DFT results

PBEsol on r2SCAN geometries gives Mn migration by the interstitial mechanism in V2AlC (P63/mmc) a magnetic moment of Mn at the transition state of 1.81 μB.
r2SCAN+rVV10//rev-vdW-DF2 gives CH3 adsorbed on the Al-terminated Al3Ta(110) surface precovered with 17.2 Al atoms/nm² (A = 1.4 nm²) (remark: the same calculation in rev-vdW-DF2 missed its lab check on clean surfaces; the surface itself rearranges) an adsorption energy E_ads (negative = bound) of -1.55 eV and a change in adsorption energy relative to the clean surface (positive = weaker binding) of 0.38 eV.
HSE gives interstitial H near the interface of HfO2 on GaN(0001) (1.3 Å into the amorphous HfO2 from interface 1, the Ga face, (0001), of GaN against HfO2, bonded to 1 O at charge +1, bonded to 2 Hf at charge -1) (remark: one site in one model; one charge is only metastable; the H stays a proton, with its electrons on the stack's own atoms; this method missed its lab check; includes rebonding) a Franck–Condon (vertical) charge transition level, 0 → +1, above the GaN valence band edge of 2.74 eV, a Franck-Condon shift in the final state of the 0 → +1 charge transition of 1.43 eV and a ΔQ between the relaxed geometries of charge states +1 and 0 of 7.8 amu^½ Å.
HSE predicts that a pair made of O-site N and Sn-site Zn (N_O–Zn_Sn) in rutile SnO2 (charge 0, spin 1/2, about C1 symmetry, nucleus: N with 1 O at 1.34 Å and 2 Sn at 2.16 to 2.17 Å, part of the defect and with the most spin) has a ¹⁴N isotropic hyperfine coupling constant of 33.8 MHz, an axial part b of the ¹⁴N hyperfine interaction (A∥ = a_iso + 2b) of 35.8 MHz, a Voronoi spin population of the atom of 0.688 electrons, an integrated s spin density inside the atomic PAW sphere of 0.020 electrons and a spin-up minus spin-down p occupation in the atom's PAW sphere of 0.462 electrons.
DD-PBE0 gives N_O in low-density a-InGaZnO4 (4.75 g/cm³) (averaged over sites) (remark: a learned potential made the glass; not checked against measurements, and a related check on crystals missed; a single hole may be bound too weakly) an effective U parameter (correlation energy) of 0.60 eV.
rev-vdW-DF2 gives the band of the bend of NH bonded to C and two Co (mixed with the bend of CH bonded to two C; C-C stretch of CH bonded to two C; the 2nd highest in wavenumber of 3 such; one mode per cell) at the reacting site after the step aniline → NHPh* + H* (aniline dissociates at a bond to H) on bare Co(0001) (0.8 nm² cell) (remark: such values missed their lab check in r2SCAN+rVV10; the product may have lower forms) a harmonic wavenumber of 752 cm-1.
rev-vdW-DF2//r2SCAN+rVV10 gives the etch step *In + *OH + HF(g) → *In-F + H2O(g) (HF turning OH into H2O) on hydroxylated bixbyite-type In2O3(111), 3.4 bridging OH/nm² (in-plane cell area of 1.78 nm²) (remark: not checked against measurements; includes a rearrangement after desorption) a desorption energy of the gas-phase product of 0.77 eV.
LAK with a full core hole on r2SCAN geometries predicts that an O atom (neighbours Ga at 1.92 Å (which has 4 O), Ga at 1.99 Å (4 O), In at 2.10 Å (5 O), Zn at 2.32 Å (4 O); 3.8 Å from the defect) at an O vacancy (charge +2; the missing O was bonded to 2 Ga and 1 Zn; nearest metals Zn at 1.9 Å, Ga at 2.2 Å, Zn at 2.5 Å, Zn at 2.6 Å and Ga at 2.9 Å) in In-Ga-Zn oxide (amorphous, 1:1:2 metal atomic ratio) (spectral broadening 1 eV, measured ZnO peak used as the energy calibration standard) (remark: not checked against measurements; a learned potential made the glass; includes a lasting rearrangement of the glass) has an O K-edge XANES peak height (absolute cross section, peak 1 of 3) of 1.03 Mb, an oxygen K-edge photoabsorption cross section at peak 2 of 3 of 0.85 Mb and an oxygen K-edge X-ray absorption cross section at peak 3 of 3 of 0.37 Mb.
HISS + one-dimensional multiphonon theory with HSE06 coupling predicts that B-site C (C_B) in h-BN (total magnetization (μB): 1 for q = 0, 0 for q = -1) (remark: such values missed their lab check badly, and real capture can be far faster) has an electron capture cross-section σn at 300 K via direct multiphonon emission, defect charge q = 0 before capture of 2.8e-15 cm².
RPBE + harmonic transition-state theory on rescaled r2SCAN geometries and vibrations gives N hopping between interstitial positions in cubic Au (Fm-3m, cubic) (remark: the same calculation in r2SCAN missed its lab check on diffusivities) a log10 of the diffusion coefficient in m²/s at 100 °C of -14.7, a log10 of the diffusion coefficient in m²/s at 400 °C of -10.9, a log10 of the diffusion coefficient in m²/s at 800 °C of -9.1, an activation energy for diffusion from the Arrhenius slope at 400 °C of 0.63 eV and a log10 of the diffusion pre-exponential factor D0 (m²/s) at 400 °C of -6.2.
ωB97M-V//ωB97X-D3(BJ) gives the gas-phase dissociation CoFCl(tmeda) → CoFCl + tmeda (tmeda: tetramethylethylenediamine) (remark: not checked against measurements) a D_0 of 2.32 eV.
PBEsol ΔSCF on r2SCAN+rVV10 geometries gives a surface O atom (bonded to 2 Al, and to Ga of the adsorbate; level with the adsorbate-free surface's top heavy atom; one of 2 alike) beside the adsorbed product of the step O-H* + O-GaMe2* → (O)2GaMe* + CH4 (earlier: GaMe3 binds at O-H and loses Me as CH4) on hydroxylated α-Al2O3(0001), with 15.3 bridging OH per nm² (coverage 0.73 per nm²) (remark: its lab check passed, but had no case like this; the product may have lower forms) a binding energy Eb of the oxygen 1s level with respect to the vacuum level of the surface without adsorbates (calibrated to one measured line) of 534.15 eV and an O 1s CLS relative to the substrate component of -0.19 eV.
ωB97X-D3(BJ) gives ZrCl2F2 + HF → ZrClF3 + HCl (gas-phase protonolysis) a d(Zr–F) of the new bond in the first product of 1.89 Å, a MBO of the newly formed Zr–F bond in product 1 of 0.94, a charge on Zr in the first product from Hirshfeld population analysis of 0.96 e, a r(H–Cl) for the bond formed in the second product of 1.28 Å and a Mayer bond index for the H-Cl bond formed in the second product of 0.99.
LAK on r2SCAN geometries gives an O atom (bonded to 3 Ga; 3.91 Å from the defect) at interstitial H (charge +1; as a hydroxyl; nearest metals Ga at 2.4 Å, In at 2.6 Å, Ga at 2.7 Å, Ga at 2.9 Å and Ga at 3.0 Å) in non-crystalline In-Ga oxide of metal composition In:Ga = 1:5 (remark: such values missed their lab check; a learned potential made the glass) a C_Q (e²qQ/h) of ¹⁷O of 6.04 MHz.
r2SCAN+rVV10 predicts that the band of the O-H stretch of weakly hydrogen-bonded OH bonded to Si (the lower in wavenumber of 2 such; one mode per cell) at the reacting site before the step O-HfI3* + NH3 → O-HfI2(NH2)* + HI (earlier: HfI4 binds at O-H and loses I as HI) on (101)-oriented alpha-cristobalite SiO2 with 4.9 Q3 Si-OH surface sites per nm² (simulation cell of 1.6 nm²) (remark: not checked against measurements) has an IR band intensity per simulation cell (electric field along the surface normal) of 120 km/mol.
HSE06 on r2SCAN+rVV10 geometries gives polar orthorhombic (Pca21) HfO2 with Sc on 6.25% of the cation sites and H on 3.12% of the anion sites (stress-free, one quasi-random Hf30Sc2O62H2 cell, uniform polarization reversal with oxygen crossing the cation planes, through Pbcm) a calculated electronic band gap (at the transition state) of 5.9 eV.
HISS gives an O-vacancy–2H complex near the interface of a Si4O5N2 overlayer on Si(001) (d_int = 4.7 Å (in a-Si4O5N2, from interface #1)) (remark: one site in one model; one charge is only metastable; the passivant doesn't stay bonded at the defect; its depth differs with its charge; the same calculation in HSE06 missed its lab check) a (+1/0) charge transition level above the Si VBM of -3.93 eV.
rev-vdW-DF2 predicts that Cr adatom on free-standing monolayer phosphorene (remark: the same atoms are lower as another defect; not checked against measurements) has an E_f(q = 0), μ_Cr = μ(bcc Cr) of 2.39 eV.
r²SCAN gives a free-standing 1.54 nm diameter [110] nanowire of Nb (Im-3m) (48 atoms per repeat) (remark: magnetic here, unlike the bulk, perhaps spuriously; functionals differ widely on its moments; its moments gain little, and may vanish with more k-points) a highest atom-resolved magnetic moment of 0.43 μB, a min. on-site moment μ_min (negative if antiparallel to μ_max) of -0.43 μB and a net magnetic moment per 48-atom cell (sum of atomic moments) of 0.04 μB.
HSE06 on r2SCAN geometries gives an O atom (bonded to 1 In and 2 Ga; 2.99 Å from the defect) at an O vacancy holding one H (charge +1; as H on metal; the missing O was bonded to 1 In, 1 Ga and 1 Zn; nearest metals Ga at 1.8 Å, Zn at 1.9 Å, In at 2.3 Å, Ga at 3.2 Å and Ga at 3.5 Å) in amorphous In-Ga-Zn oxide (In:Ga:Zn = 3:2:1) (remark: such values missed their lab check; a learned potential made the glass; the sign means little, as η is near 1) a C_Q (e²qQ/h) of ¹⁷O of 4.61 MHz.
r2SCAN+rVV10//rev-vdW-DF2 predicts that AlCpCl2 adsorbed on Al-terminated NiAl(100) (remark: the same calculation in rev-vdW-DF2 missed its lab check; an adsorbate's ring lies on the surface, and has nearly left its metal; some starts fell apart, so it may be short-lived) has an adsorption energy E_ads (negative = bound) of -3.22 eV and a formation energy relative to Al(s), CH4(g), HCl(g) and H2(g) of 1.00 eV.
r2SCAN+rVV10 predicts that a (001)-oriented SrMoO3/P4mm-KNbO3/SrMoO3 heterostructure with SrO-terminated electrodes under short-circuit boundary conditions (17 cation planes thick, ending in NbO2, cubic perovskite SrMoO3 strained to fit the film, started as one domain, polarity named as it started, planes counted from the interface that the polarization points away from) (remark: not checked against measurements; the film split into two opposed domains, so its polarization and field are only means) has a PDOS of cation plane 13 at the Fermi level of 0.66 per eV per cation, a PDOS of cation plane 14 at the Fermi level of 0.0071 per eV per cation, a PDOS of cation plane 15 at the Fermi level of 0.43 per eV per cation, a PDOS of cation plane 16 at the Fermi level of 0.0046 per eV per cation and a PDOS of cation plane 17 at the Fermi level of 0.38 per eV per cation.
r²SCAN gives an In atom (bonded to 4 O; to 5 O without the defect; 2.36 Å from the defect) at an O vacancy (charge 0; the missing O was bonded to 2 In, 1 Ga and 1 Zn; nearest metals Zn at 1.6 Å, Ga at 1.7 Å, In at 2.4 Å, In at 2.6 Å and In at 3.5 Å) in In-Ga-Zn oxide (amorphous, 2:3:1 metal atomic ratio) (remark: such values missed their lab check, which had only other elements; a learned potential made the glass) a C_Q (e²qQ/h) of ¹¹⁵In of -299 MHz and a quadrupolar asymmetry of 0.64.
r2SCAN+rVV10 predicts that a short-circuited asymmetric capacitor of tetragonal PbTiO3 (001) (P4mm) on SrRuO3(001) with SrO termination, topped by Pt(001) (17 cation planes thick, ending in TiO2, cubic perovskite SrRuO3 and fcc Pt strained to fit the film, abrupt single-domain model, polarized away from the top interface, reached by spontaneous reversal from the opposite polarity, at the interface that the polarization points toward) (remark: not checked against measurements; the film reconstructed here) has a density of atomic contacts across the interface between film-side Ti and electrode-side O of 6.6 per nm², a shortest contact distance between film Ti and electrode O atoms of 1.80 Å, an average Ti(film)–O(electrode) contact distance of 1.80 Å, a density of atomic contacts across the interface between film-side O and electrode-side Sr of 26.6 per nm², a shortest contact distance between film O and electrode Sr atoms of 3.00 Å and an average O(film)–Sr(electrode) contact distance of 3.00 Å.